DFT results

Within r²SCAN+rVV10, a surface N atom (bonded to 5 Ti, and to W of the adsorbate; level with the adsorbate-free surface's top heavy atom) beside reacted WCl6 (split into Cl4W (on N and Ti) and 2 × Cl (on Ti)) on pristine TiN(100) (coverage 0.86 per nm²) (remark: other products may be lower) is found to have a shortest bond length N-Ti of 1.99 Å, a longest bond length N-Ti of 2.20 Å and a bond length N-W (to the adsorbate) of 1.99 Å.